Lu5YPd4 (space group P4/mmm, No. 123); r2SCAN; net magnetic moment μ 0.11 Bohr magnetons per atom